DFT results

rev-vdW-DF2 predicts that hydrogen adatom on Si-terminated TaSi2(10-12) bearing 15.7 preadsorbed Si atoms per square nanometre (lateral cell area: 1.53 nm²) (remark: the layer has a lower arrangement that the search missed; the layer is metastable) has a d_min(H–Si), adsorbate H to surface Si of 1.50 angstrom.